According to PBE, a neutral Mg-on-Hg antisite defect (Mg_{Hg}) in Mg₂HgSeTe₂ (I-4m2) (30-atom supercell, +2.4% in-plane biaxial strain, (001)-oriented in the ordered crystal's frame, pure-element reservoirs) (remark: doubtful: it includes the strain energy of another functional's geometry) has a ΔE_f of -1.44 eV.
At the PBEsol level, a neutral H interstitial in CrSi2 (I4/mmm) (27-atom cell, Cr-rich) (remark: doubtful: it includes the strain energy of another functional's geometry) shows a ΔE_f of 1.10 eV.
According to LAK, a neutral Bi-on-In antisite defect (Bi_{In}) in InGa₂SbBi₂ (P3m1) (24-atom host supercell, chemical potentials taken from the elemental phases) (remark: doubtful: it includes the strain energy of another functional's geometry) has a ΔE_f of 1.66 eV.
According to SevenNet-0 (machine-learned potential), a neutral Fe vacancy in MnFe2Al (R-3m) (32-atom cell, from the pure elements) has a ΔE_f of 0.72 eV.
At the PBEsol level, a neutral vacant Cr site (Va_{Cr}) in iron chromium sulfide (Fd-3m) (28-atom host supercell, chemical potentials taken from the elemental phases) shows a ΔE_f of 2.37 eV.
According to PBEsol, a neutral Li-on-Nb antisite defect (Li_{Nb}) in ordered LiTa₀.₅Nb₀.₅O₃ (R3) (40-atom host supercell, chemical potentials taken from the elemental phases) has a ΔE_f of 12.63 eV.
At the RPBE level, neutral interstitial F (Fᵢ) in MgCdZn₄O₆ (P1) (24-atom host supercell, chemical potentials taken from the elemental phases) (remark: doubtful: it includes the strain energy of another functional's geometry) shows a ΔE_f of 0.17 eV.
According to MS2, a neutral vacant Si site (Va_{Si}) (site 2 of 2) in ordered Ge₀.₅Si₂.₅N₄ (I-4) (28-atom host supercell, chemical potentials taken from the elemental phases) (remark: doubtful: it includes the strain energy of another functional's geometry) has a ΔE_f of 9.21 eV.
At the PBE level, a neutral N vacancy (site 1 of 2) in TiMoN (P31m) (27-atom cell, from the pure elements) shows a ΔE_f of 2.93 eV.
At the PBE+D3(BJ) level, a neutral vacant Mg site (Va_{Mg}) in ordered Mg₀.₅Zn₀.₅O (R-3m) (biaxial ε_∥ = +2.4% in (0001) ({111} in cubic indices), 28 atoms/cell, μ_i from the pure elements) (remark: doubtful: it includes the strain energy of another functional's geometry) shows a ΔE_f of 7.54 eV.
At the RPBE level, a neutral As vacancy (next to 1 Ga and 3 In) in In2GaAs2Sb (P3m1) (24-atom cell, from the pure elements) shows a ΔE_f of 2.25 eV.
At the r2SCAN level, a neutral Cl interstitial in alpha-CsCl (Pm-3m) (32-atom cell, Cl-rich) (remark: doubtful: it includes the strain energy of another functional's geometry) shows a ΔE_f of 1.59 eV.
According to LDA, neutral interstitial B (Bᵢ) in AlB2-type manganese diboride (24-atom simulation cell, B-rich chemical potentials) (remark: doubtful: it includes the strain energy of another functional's geometry) has a ΔE_f of 3.03 eV.
According to WC, neutral interstitial Cu (Cuᵢ) in WSiC₂ (P3m1) (36-atom host supercell, chemical potentials taken from the elemental phases) (remark: doubtful: it includes the strain energy of another functional's geometry) has a ΔE_f of 4.11 eV.
According to PBE+D3(BJ), a neutral vacant Se site (Va_{Se}) (site 3 of 7) in ordered WS₀.₂₅Se₁.₇₅ (P3m1) (36-atom host supercell, chemical potentials taken from the elemental phases) has a ΔE_f of 3.10 eV.
At the PBE+D3(BJ) level, neutral interstitial H (Hᵢ) in ordered Ga₀.₅Al₀.₅P (P-4m2) (32-atom host supercell, chemical potentials taken from the elemental phases) (remark: doubtful: it includes the strain energy of another functional's geometry) shows a ΔE_f of 1.93 eV.